{"formula": "beta-trisilicon tetranitride", "sg": "P63/m, No. 176", "case": "interstitial O atom (O_i), charge -1, spin 1/2, about Cs symmetry, nucleus: N with 3 Si at 1.74 to 1.75 Å, 2.5 Å from the atom with the most spin", "xc": "DD-PBE0 on HSE06 geometries", "remark": "this charge is never the stable one", "a_iso(¹⁴N) [MHz]": 6.16, "nitrogen-14 anisotropic hyperfine parameter (A∥ − a)/2 [MHz]": 3.68, "e²Qq/h (¹⁴N) [MHz]": -2.37, "site spin magnetisation (Voronoi-cell integration) [electrons]": 0.060}